1. SbTe (Fm-3m): PBE (remark: doubtful) density of states within about 0.2 eV of the Fermi energy 0.718 states/eV per atom, Fermi-surface average of v_F 12.45 10⁵ m/s